Compound & Symmetry & System & Theory & Remark & Photon energy at which absorption reaches 1 per μm [eV] \\
\hline
orthorhombic Ba$_6$PtTi$_2$O$_{11}$ & Immm & - & r²SCAN+rVV10 with independent particles and HSE06's gap, where absorption reaches 1 per μm & by direct transitions alone, 0.68 eV above the indirect gap & 3.62 \\
monoclinic SrLaMoTcO$_6$ & Pc & - & r²SCAN+U with independent particles and r²SCAN+U's gap, where absorption reaches 1 per μm & by direct transitions alone, 0.26 eV above the indirect gap & 1.93 \\
rhombohedral AgInS$_2$ & R$\bar{3}$m & - & r²SCAN+rVV10 with independent particles and HSE06's gap, where absorption reaches 1 per μm & by direct transitions alone, 0.92 eV above the indirect gap & 2.90 \\
triclinic Rb$_4$Re$_2$O$_9$ & P1 & gap: G0W0, wavelength: 470, thickness: 500 & r²SCAN with independent particles and G0W0's gap, where absorption reaches 1 per μm & - & 5.38 \\
monoclinic LuNbO$_3$ & P2$_1$ & - & r²SCAN with independent particles and HSE06's gap, where absorption reaches 1 per μm & by direct transitions alone, 0.04 eV above the indirect gap & 2.23 \\
hexagonal W$_2$TeSe$_3$ & P$\bar{6}$m2 & - & r²SCAN with independent particles and HSE06's gap, where absorption reaches 1 per μm & by direct transitions alone, 0.41 eV above the indirect gap & 1.92 \\
monoclinic Si$_3$F$_{10}$ & C2 & - & r²SCAN with independent particles and HSE06's gap, where absorption reaches 1 per μm & - & 3.26 \\
orthorhombic Rb$_2$TiAs$_2$ & Ibam & gap: own, wavelength: 589, thickness: 500 & r²SCAN with independent particles and r²SCAN+rVV10's gap, where absorption reaches 1 per μm & - & 0.63 \\
BaSrZr2SeS5 & Pmc21 & gap: own, wavelength: 1550, thickness: 500 & r²SCAN with independent particles and r²SCANh's gap, where absorption reaches 1 per μm & - & 2.00 \\